Zr2PtAl (No. 38)
functional: r²SCAN
Pt–Al nearest-neighbor distance: 2.64 Å
Zr–Al nearest-neighbor distance: 2.85 Å
Zr–Pt nearest-neighbor distance: 2.85 Å

C10H24CoN2O16S2 (No. 2)
functional: r2SCAN+U+rVV10
H–O nearest-neighbor distance: 0.97 Å
N–H nearest-neighbor distance: 1.05 Å
H–C nearest-neighbor distance: 1.08 Å
C–O nearest-neighbor distance: 1.28 Å
closest C–C contact distance: 1.36 Å
O–S nearest-neighbor distance: 1.45 Å

Na2CaTiO4 (No. 121)
functional: r²SCAN
Ti–O nearest-neighbor distance: 1.83 Å
Ca–O nearest-neighbor distance: 2.25 Å
Na–O nearest-neighbor distance: 2.29 Å

K2Np3O8(SeO3)2 (No. 2)
functional: r2SCAN+U
Se–O nearest-neighbor distance: 1.70 Å
Np–O nearest-neighbor distance: 1.78 Å
K–O nearest-neighbor distance: 2.76 Å

RhPdZnSn (No. 216)
functional: r²SCAN
Pd–Zn nearest-neighbor distance: 2.72 Å
Rh–Sn nearest-neighbor distance: 2.72 Å
Rh–Zn nearest-neighbor distance: 2.72 Å

Ti2Nb10InSn3 (No. 47)
functional: r²SCAN
closest Nb–Nb contact distance: 2.57 Å
closest Ti–Ti contact distance: 2.65 Å
Ti–Sn nearest-neighbor distance: 2.94 Å
Nb–Sn nearest-neighbor distance: 2.95 Å
Ti–In nearest-neighbor distance: 2.95 Å

C14H18N4O12Zn (No. 2)
functional: r2SCAN+rVV10
H–O nearest-neighbor distance: 0.97 Å
H–C nearest-neighbor distance: 1.08 Å
C–O nearest-neighbor distance: 1.22 Å
closest N–N contact distance: 1.32 Å
N–C nearest-neighbor distance: 1.33 Å
N–Zn nearest-neighbor distance: 2.08 Å

Rh2ZrGa (No. 225)
functional: r²SCAN
Rh–Ga nearest-neighbor distance: 2.72 Å
Rh–Zr nearest-neighbor distance: 2.72 Å

Nb6AlSn (No. 38)
functional: r²SCAN
closest Nb–Nb contact distance: 2.78 Å
Nb–Al nearest-neighbor distance: 2.80 Å
Nb–Sn nearest-neighbor distance: 2.84 Å

MnTa2S6 (No. 12)
functional: r2SCAN+rVV10
Mn–S nearest-neighbor distance: 2.28 Å
Ta–S nearest-neighbor distance: 2.48 Å

LiSr2InB4O10 (No. 14)
functional: r²SCAN
B–O nearest-neighbor distance: 1.34 Å
Li–O nearest-neighbor distance: 1.97 Å
In–O nearest-neighbor distance: 2.13 Å
Sr–O nearest-neighbor distance: 2.48 Å

Ca3Cu4Sn7 (C2/m)
functional: r²SCAN
Cu–Sn nearest-neighbor distance: 2.61 Å
Ca–Cu nearest-neighbor distance: 3.18 Å
Ca–Sn nearest-neighbor distance: 3.20 Å

Sc8Ru2Pd (No. 44)
functional: r²SCAN
Sc–Ru nearest-neighbor distance: 2.57 Å
Sc–Pd nearest-neighbor distance: 2.61 Å

C8H20N6S2 (No. 9)
functional: r2SCAN+rVV10
H–N nearest-neighbor distance: 1.01 Å
C–H nearest-neighbor distance: 1.09 Å
C–N nearest-neighbor distance: 1.33 Å
C–S nearest-neighbor distance: 1.72 Å

Ba8PtN2 (No. 15)
functional: r2SCAN+rVV10
Ba–N nearest-neighbor distance: 2.44 Å
Ba–Pt nearest-neighbor distance: 3.10 Å

RbBiP4O12 (No. 15)
functional: r²SCAN
P–O nearest-neighbor distance: 1.48 Å
Bi–O nearest-neighbor distance: 2.43 Å
Rb–O nearest-neighbor distance: 2.83 Å